CoInTeO5 (No. 14) by r2SCAN+U+rVV10 → theoretical smallest valence-to-conduction band separation at the same k-point 2.27 eV
AsTeCl (Pnma) by HSE06 → theoretical smallest valence-to-conduction band separation at the same k-point 1.10 eV
SrOs2O6 (No. 155) by HSE06 → theoretical smallest valence-to-conduction band separation at the same k-point 2.08 eV
Ca2RuO5 (No. 19) by HSE06 → theoretical smallest valence-to-conduction band separation at the same k-point 1.85 eV, density 4.35 g/cm³